a mean-field microkinetic model on rev-vdW-DF2 (worse than guessing on published processes) gives thermal Rh ALD (precursor: Rh(COD)Cp, reactant: HCOOH, substrate: Rh(211)) (doses: 10 Pa for 2 s then 100 Pa for 10 s, with 5 s purges, cod: 1,5-cyclooctadiene) (remark: this model missed its lab check; every site acts as a step edge in the model; the precursor already loosens a ligand as it lands; the model has no sink for the precursor's carbon, so any that stays limits growth; self-limited growth, with solid C favoured) a net Rh growth per cycle (300 °C) of 0.63 atoms/nm². a mean-field microkinetic model on optB88-vdW//rev-vdW-DF2 (worse than guessing on published processes) gives the Rh(CH$_{2}$CHCH$_{2}$)$_{3}$/Si$_{2}$H$_{6}$ thermal ALD process for RhSi on Si-terminated RhSi(011) (MnP type, b < a < c setting) (doses: 10 Pa for 2 s then 100 Pa for 10 s, with 5 s purges) (remark: this model missed its lab check; growth from the precursor alone may be false; the precursor already loosens a ligand as it lands; the model has no sink for the precursor's carbon, so any that stays limits growth; self-limited growth, with solid SiC favoured) a net Rh growth per cycle (100 °C) of 1.5 atoms/nm², a net Si growth per cycle (100 °C) of 2.0 atoms/nm², a net Rh growth per cycle (200 °C) of 3.7 atoms/nm² and a net Si growth per cycle (200 °C) of 4.9 atoms/nm².